First-principles data

LDA run on Ba2Fe2LiN3 in #15 (remark: doubtful: it includes the strain energy of another functional's geometry) finished: formation energy from the elements = -0.88 eV atom⁻¹
optB86b-vdW run on PSnF7 in P-1 (remark: doubtful: it includes the strain energy of another functional's geometry) finished: formation energy from the elements = -2.58 eV atom⁻¹
MACE-MPA-0 (machine-learned potential) run on Hf2O6PbSr in #51, Pmma order with 33% unlike pairs finished: formation energy from the elements = -3.15 eV atom⁻¹
r2SCAN run on AlFe4Hf5 in #123 (remark: doubtful) finished: formation energy from the elements = -0.18 eV atom⁻¹
LDA run on Au4Mo in #87 (remark: doubtful: it includes the strain energy of another functional's geometry) finished: formation energy from the elements = 0.28 eV atom⁻¹
GAM run on Mn4Co5 in I4/mmm finished: formation energy from the elements = -0.06 eV atom⁻¹
PET-OMat-S (machine-learned potential) run on Pb2SSn2Te3 in #99 finished: formation energy from the elements = -0.34 eV atom⁻¹
optB86b-vdW run on Sr2Mn4PbSi3 in Amm2 (remark: doubtful: it includes the strain energy of another functional's geometry) finished: formation energy from the elements = -0.19 eV atom⁻¹